PBE run on Al₂GaN₃ (I4/mmm, #139) finished: conduction-band effective mass = 0.45 m_e